DFT results

formula	symmetry	system	functional	remark	hole mass (harmonic mean over directions) [m_e]	largest spin moment on one atom [μB]	energy relative to the unstrained cell [meV/atom]	mean in-plane stress, positive in tension [GPa]
LiLa2FeO6	#148	(11-20) plane strained biaxially by -1%	hybrid DFT (HSE06)	not the ground state	1.496	2.695	1.821	-2.700